When Sr5Sn2As6 (100) (Pbam, No. 55) is calculated with r2SCAN+rVV10, the surface formation energy is 0.6 J/m².
We ran r2SCAN on the (001) surface of Sc4Mg3Fe (P4/mmm) and found that its surface formation energy is 0.9 J/m².
We ran r2SCAN+rVV10 on Sm-type lithium (10-11) and found that its surface formation energy is 0.6 J/m².
We ran r2SCAN on Ti4Ir3 (01-3) (P-1, No. 2) and found that its surface formation energy is 2.0 J/m².
We ran r2SCAN on MgMn2As2 (01-11) (P-3m1, No. 164) and found that its surface formation energy is 1.0 J/m².
When Co19Si8B4 (110) (C2, No. 5) is calculated with r2SCAN, the surface formation energy is 2.4 J/m².
When the (11-2) facet of NbCl4 (niobium tetrachloride) (C2/m, No. 12) is calculated with r2SCAN+rVV10, the surface formation energy is 0.3 J/m².
We ran r2SCAN+rVV10 on YWN2 (111) (Pnma, No. 62) and found that its surface formation energy is 2.5 J/m².
When Y12Ni6Pb (110) (Im-3, No. 204) is calculated with r2SCAN, the surface formation energy is 1.1 J/m².
When Ba2SrThTe7 (101) (Imm2, No. 44) is calculated with r2SCAN+rVV10, the surface formation energy is 0.5 J/m².
We ran r2SCAN on yavapaiite-type BaHf(PO4)2 (11-2) and found that its surface formation energy is 0.7 J/m².
When the (01-15) surface of ferroelectric LiTaO3 (R3c) is calculated with r2SCAN, the surface formation energy is 1.4 J/m².
When Lu2MgS4 (001) (Pnma, No. 62) is calculated with r2SCAN, the surface formation energy is 0.8 J/m².
We ran r2SCAN on W3Fe3C (110) (Fd-3m, No. 227) and found that its surface formation energy is 3.0 J/m².
When Mg6GaGe2 (001) (Immm, No. 71) is calculated with r2SCAN+rVV10, the surface formation energy is 0.9 J/m².
We ran r2SCAN on Fe3Zn5 (111) (Cmmm, No. 65) and found that its surface formation energy is 1.6 J/m².